Computed values

PET-OMAD-S (machine-learned potential) gives Ag4 Mg1 Ti1 (#65) a bulk modulus of 105 GPa.
PBEsol+DMFT predicts that Fe3 V1 (#221) has a largest lasting moment of a d shell in the paramagnet of 0.962 μB, a largest instantaneous moment of a d shell of 2.038 μB and a mass enhancement of the quasiparticles of 2.369.